First-principles data

adsorbate-free Ru(0001), surface Ru atom (bonded to 2 H and 9 Ru; level with the adsorbate-free surface's top heavy atom; one of 2 alike) beside reacted trisilylamine (split into H6NSi3 (on Ru) and 3 × H (on Ru)), surface coverage 0.99 nm⁻²
functional: r2SCAN on r2SCAN+rVV10 geometries
remark: other products may be lower
ground-state Bader charge of Ru: 0.10 e
Bader charge on Ru in the core-hole state, including the charge of the hole: -0.20 e

gaseous AlCl2(OCH2CF3), name: dichloro(2,2,2-trifluoroethoxo)aluminium
functional: PBE0-D3(BJ)//ωB97X-D3(BJ)
remark: not checked against measurements
first vertical ionization energy: 10.74 eV
AIE: 10.31 eV
adiabatic electron affinity EA_ad: 1.30 eV
VDE of the anion: 2.96 eV

surface reaction SiCl₂I(ads) → SiCl₂(ads) + I(ads) on C49-TiSi₂(021) with Si termination (lattice parameters a < c < b)
functional: harmonic transition-state theory on optB88-vdW//rev-vdW-DF2
remark: the same calculation in rev-vdW-DF2 missed its lab check on barriers; the surface itself rearranges; a bond is so stretched that an adsorbate may be little more than its pieces
log10 of the forward rate constant in s⁻¹ at 200 °C: 9.4
log10 of the forward rate constant in s⁻¹ at 300 °C: 10.1
log10 of the forward rate constant in s⁻¹ at 400 °C: 10.6

bare Cu(111) substrate, ordered monolayer of the phosphonic acid C4H11O3P (R-PO(OH)2 → RPO3H* + ½ H2, R = butyl), areal density 3.64 nm⁻², 1-molecule supercell
functional: BEEF-vdW on rev-vdW-DF2 geometries
remark: not checked against measurements
grafting energy per molecule from the vapour onto the ungrafted surface (favourable when negative): -1.04 eV
work function of the unfunctionalized surface: 4.99 eV

AlH₃Br* → AlH₃* + Br* on Mo(110)
functional: RPBE//rev-vdW-DF2
remark: this method puts whole depositions too far uphill; a bond is so stretched that an adsorbate may be little more than its pieces
reaction energy E_rxn, non-interacting separate adsorbates: -0.36 eV

one Mo atom on free-standing monolayer h-BN with a single B vacancy whose 3 rim atoms are replaced by O
functional: HSE06+rVV10 on r2SCAN+rVV10 geometries
remark: the same calculation in r2SCAN+rVV10 missed its lab check
E_sheet + E_free atom − E_sheet+atom at the most stable site: 0.27 eV
energy of the transition state for crossing the sheet, with the free atom as zero: 3.11 eV
energy relative to an adatom on the pristine sheet at its deepest site: -0.04 eV
energy at the through-sheet saddle point with respect to an adatom on the defect-free sheet: 3.34 eV

the gas-phase reaction Hf(NMe2)3(OSiMe3) → Hf(NMe2)3 + OSiMe3
functional: r2SCAN-D4//PBE0-D3(BJ)
remark: not checked against measurements
enthalpy of bond dissociation at 298 K: 561.5 kJ mol⁻¹

gaseous Cu(C2H4), name: (ethylene)copper
functional: binary-encounter-Bethe (BEB) theory on Hartree-Fock orbitals with an ωB97M-V threshold
remark: not checked against measurements; Hartree-Fock's electronic state may differ from DFT's
peak electron-impact total ionization cross section (TICS): 8.50 Å²
electron energy at the ionization cross section maximum: 78 eV